DFT results

Cs₃PrTm₂Se₆ (No. 12) by DFT-HSE06 (remark: 4f levels left out) => calculated minimum direct band gap 3.01 eV
TaNbNiPt (P4mm) by DFT-r2SCAN => interband ε_2 averaged over 800–2500 nm 33